First-principles data

[r²SCAN] NaPtRhO4 in Imma: calculated lowest direct bandgap = 1.49 eV, calculated E_gap with SO coupling = 1.50 eV
[HSE06] CeSbO4Cl in C2/m: calculated lowest direct bandgap = 2.90 eV, calculated E_gap with SO coupling = 2.78 eV, calculated Eg^dir (with SOC) = 2.80 eV
[GW (G0W0 from r²SCAN)] BaMg₂(AsO₄)₂ in No. 148: calculated lowest direct bandgap = 7.08 eV, Z factor at the valence band edge = 0.79, quasi-particle pole strength at the conduction band bottom = 0.85, calculated E_gap with SO coupling = 7.06 eV, calculated Eg^dir (with SOC) = 7.06 eV
[r²SCAN+U] Rb₃La₂CeO₆ in No. 12: calculated lowest direct bandgap = 1.01 eV
[HSE06] MgTiSn(PO₄)₃ in No. 161: calculated lowest direct bandgap = 2.48 eV, calculated E_gap with SO coupling = 2.48 eV
[r²SCAN+rVV10] Ba₃PbCl₈ in No. 139: calculated lowest direct bandgap = 5.06 eV, calculated E_gap with SO coupling = 4.00 eV
[GW (G0W0 from r²SCAN)] Zn₂Sn₂As₃P in No. 5: calculated lowest direct bandgap = 0.96 eV, Z factor at the valence band edge = 0.75, quasi-particle pole strength at the conduction band bottom = 0.77, calculated E_gap with SO coupling = 0.89 eV, calculated Eg^dir (with SOC) = 0.89 eV
[HSE06] Ba2CrMoO6 in I4/mmm: calculated lowest direct bandgap = 1.22 eV
[HSE06] C₁₄H₉NOS in No. 4: calculated lowest direct bandgap = 3.49 eV, calculated E_gap with SO coupling = 3.44 eV
[r²SCAN+rVV10] Cs₂KSbCl₆ in No. 14: calculated lowest direct bandgap = 3.71 eV, calculated E_gap with SO coupling = 3.50 eV
[HSE06] AgZn₂InS₄ in No. 121: calculated lowest direct bandgap = 2.18 eV, calculated E_gap with SO coupling = 2.17 eV; vs experiment: Ag0.5In0.5ZnS2 (alloy): optical gap = 1.95 eV (solid solution of ZnS and AgInS2)
[HSE06] CsKGeSe₂S in No. 12: calculated lowest direct bandgap = 2.90 eV, calculated E_gap with SO coupling = 2.76 eV
[HSE06] Sc₂TeSe₂ in No. 71: calculated lowest direct bandgap = 2.06 eV, calculated E_gap with SO coupling = 1.16 eV, calculated Eg^dir (with SOC) = 1.94 eV
[HSE06] MnAlO₃ in No. 2: calculated lowest direct bandgap = 3.49 eV
[HSE06] K₂F₁₃ in No. 2: calculated lowest direct bandgap = 3.98 eV
[HSE06] CeH₂I₃ in No. 2: calculated lowest direct bandgap = 2.78 eV
[HSE06] K₂TeSe₃ in No. 14: calculated lowest direct bandgap = 2.62 eV, calculated E_gap with SO coupling = 2.46 eV, calculated Eg^dir (with SOC) = 2.57 eV
[HSE06] C₁₃H₁₆N₆O in No. 2: calculated lowest direct bandgap = 4.26 eV, calculated E_gap with SO coupling = 4.13 eV
[r²SCAN+rVV10] Cs₂SrCl₄ in No. 55: calculated lowest direct bandgap = 5.39 eV
[GW (G0W0 from r²SCAN)] FeInF₆ in No. 148: calculated lowest direct bandgap = 6.28 eV, calculated E_gap with SO coupling = 6.23 eV, Z factor at the valence band edge = 0.76, quasi-particle pole strength at the conduction band bottom = 0.70
[HSE06] NaPbYCl₆ in No. 163: calculated lowest direct bandgap = 5.18 eV, calculated E_gap with SO coupling = 4.15 eV, calculated Eg^dir (with SOC) = 4.24 eV
[HSE06] Ra₂LaPaO₆ in No. 225: calculated lowest direct bandgap = 4.89 eV, calculated E_gap with SO coupling = 4.50 eV, calculated Eg^dir (with SOC) = 4.50 eV
[HSE06] C₆H₁₃O₃PSe in No. 9: calculated lowest direct bandgap = 5.45 eV, calculated E_gap with SO coupling = 5.44 eV
[HSE06] Rb₄Na₂BiP in No. 187: calculated lowest direct bandgap = 0.44 eV, calculated E_gap with SO coupling = 0.00 eV
[GW (G0W0 from r²SCAN)] Ca₂Ti₃O₈ in No. 12: calculated lowest direct bandgap = 5.07 eV, Z factor at the valence band edge = 0.74, quasi-particle pole strength at the conduction band bottom = 0.75
[HSE06] La₃AsO₃ in No. 148: calculated lowest direct bandgap = 1.48 eV, calculated E_gap with SO coupling = 1.21 eV
[HSE06] Sc₃Al₃C₂O₅ in No. 194: calculated lowest direct bandgap = 2.23 eV, calculated E_gap with SO coupling = 1.19 eV
[HSE06] EuMg₂OsH₈ in No. 164: calculated lowest direct bandgap = 2.47 eV
[GW (G0W0 from r²SCAN)] Mg₃Ti₂O₇ in No. 36: calculated lowest direct bandgap = 5.13 eV, Z factor at the valence band edge = 0.75, quasi-particle pole strength at the conduction band bottom = 0.74
[r²SCAN] AcGa₂BO₆ in No. 15: calculated lowest direct bandgap = 3.85 eV, calculated E_gap with SO coupling = 3.78 eV
[HSE06] BaSrMgSbAs in No. 36: calculated lowest direct bandgap = 1.25 eV, calculated E_gap with SO coupling = 1.17 eV, calculated Eg^dir (with SOC) = 1.17 eV
[r²SCAN+rVV10] SrAg₂Te₂ in No. 15: calculated lowest direct bandgap = 1.39 eV, calculated E_gap with SO coupling = 1.26 eV